DD-PBE0 on HSE06 geometries predicts that an iron–germanium defect pair (Fe_Ga–Ge_Ga) in hexagonal GaN (charge +1, spin 5/2, about Cs symmetry, nucleus: Ga with 4 N at 1.94 to 1.95 Å, 3.18 Å from the atom with the most spin, mean of 2 alike) (remark: the isotropic part lacks core polarization) has an A_iso(⁶⁹Ga) of 6.03 MHz and an axial hyperfine coupling constant b of ⁶⁹Ga (with A∥ = a + 2b) of 1.05 MHz.

r2SCAN on HSE06 geometries predicts that tin substituting for phosphorus (Sn_P) in zinc-blende GaP (charge +1, spin 1, about C3v symmetry, nucleus: Ga with 3 P at 2.32 to 2.34 Å and 1 Sn at 2.64 Å, 2.64 Å from the atom with the most spin, mean of 3 alike) (remark: the ground state is unsure; the isotropic part lacks core polarization; in a test radical the isotropic part was over 25% off the all-electron value) has an A_iso(⁶⁹Ga) of -4.88 MHz and an axial hyperfine coupling constant b of ⁶⁹Ga (with A∥ = a + 2b) of 21.7 MHz.